{"compound": "Ga₆PN₃Sb₂", "space_group": "Cm, #8", "method": "SevenNet-0 (machine-learned potential)", "K_0 [GPa]": 40}
{"compound": "BaRuAs", "space_group": "P4/nmm, #129", "method": "GGA-PBEsol", "K_0 [GPa]": 30}